DFT results

| Compound | System | Theory | Shortest Mo-Al distance from the solute [Å] | Shortest Mo-Sc distance from the solute [Å] | Voronoi volume of the Mo solute [Å³] |
|---|---|---|---|---|---|
| Mo substituting for Al at the Σ5 (210)[001] symmetric tilt grain boundary in L12 Al3Sc | most stable site, one solute atom per 1.12 nm² | r²SCAN | 2.67 | 2.93 | 15.9 |